First-principles data

formula	symmetry	system	method	remark	result
tetragonal CsK2CoO2 (cesium potassium cobalt oxide)	I4/mmm, tetragonal	Ba on the Cs site, 1/5 substitution	mBEEF	doubtful: it includes the strain energy of another functional's geometry	ΔE_sub 0.8 eV
orthorhombic GaIn2BSb4	Pmm2, orthorhombic	neutral Ga on the In site, 32-site supercell, all Δμ = 0 relative to the elemental phases	DFT-LDA	doubtful: it includes the strain energy of another functional's geometry	E_f -0.1 eV
tetragonal intermetallic Ca4PdAg	P4/mcc, tetragonal	Zn on the Pd site, 1/4 substitution	AM05	doubtful: it includes the strain energy of another functional's geometry	ΔE_sub 1.2 eV
Ta2Ag	P-1	-	GGA-PBEsol	doubtful: it relaxed to a cell whose proportions differ from the given one's by over 8%	average volume per atom 18 Å³ per atom
tetragonal intermetallic Nb2Au	P4/nmm, tetragonal	(100) facet, 10.1 Å slab	MACE-MPA-0 (machine-learned potential)	-	specific surface energy 1.9 J/m²
tetragonal La4GeAs2	I-42d, tetragonal	Cu on the Ge site, 1/4 substitution	r²SCAN	-	length of lattice vector a 9.214 angstrom; lattice constant c 9.357 angstrom; average distance from the impurity site to the 8 nearest atoms 3.205 angstrom; lattice volume change on a per-atom basis -0.629 %
rhombohedral intermetallic Co4PtNi3	R3m, rhombohedral	(11-20) facet, 3.8 Å slab	MACE-MPA-0 (machine-learned potential)	-	specific surface energy 2.3 J/m²
AsSe2	C2/m	sheet, 3 layers	HISS+SOC	-	ionization potential 5.3 eV